First-principles data

LaInPo2 in Amm2, Tl substituting for In, 1 in 6 by OFR2 (remark: doubtful: it includes the strain energy of another functional's geometry) -> substitution energy E_sub 0.10 eV
MgHgZn₂Se₄ in I4̄2m, no. 121, I-for-Se substitution (I_Se), 1/16 substitution by MACE-MPA-0+D3(BJ) (machine-learned potential) -> substitution energy E_sub 0.30 eV
Pt5Ni3Cu8 in C2/m, Pd substituting for Pt (site 1 of 3), 1 in 15 by PBEsol -> substitution energy E_sub 0.18 eV
Cu₂ZnSiS₂Te₂ in C2, no. 5, Se-for-S substitution (Se_S), 1/8 substitution by PBEsol -> substitution energy E_sub 0.37 eV
Pt₆CuSb in P4/mmm, no. 123, Rh-for-Pt substitution (Rh_Pt) (next to 4 Cu and 8 Pt), 1/24 substitution by PBEsol -> substitution energy E_sub 0.26 eV
MgCdZn₂O₄ in I4̄, no. 82, P-for-O substitution (P_O), 1/16 substitution by HSE06 (remark: doubtful) -> substitution energy E_sub 5.28 eV
chalcopyrite ZnGeAs₂, Na-for-Zn substitution (Na_Zn), 1/8 substitution by WC (remark: doubtful: it includes the strain energy of another functional's geometry) -> substitution energy E_sub 1.23 eV
chalcopyrite CdSiAs₂ in I4̄2d, no. 122, Hg-for-Cd substitution (Hg_Cd), 1/10 substitution by r2SCAN -> substitution energy E_sub 0.64 eV
Hf₂Ge in I4/mcm, no. 140, Cd-for-Ge substitution (Cd_Ge), 1/8 substitution by PET-OMat-S (machine-learned potential) -> substitution energy E_sub 2.51 eV
CdI2-type HfTe₂, Se-for-Te substitution (Se_Te), 1/18 substitution by SOGGA (remark: doubtful: it includes the strain energy of another functional's geometry) -> substitution energy E_sub -0.73 eV
SrTaIr₂Al in I4̄m2, no. 119, Si-for-Al substitution (Si_Al), 1/5 substitution by LDA (remark: doubtful: it includes the strain energy of another functional's geometry) -> substitution energy E_sub 0.09 eV
ordered Sn₀.₅Ge₆.₅C in Cm, no. 8, As-for-Ge substitution (As_Ge) (site 1 of 13), 1/39 substitution by LDA (remark: doubtful: it includes the strain energy of another functional's geometry) -> substitution energy E_sub 0.66 eV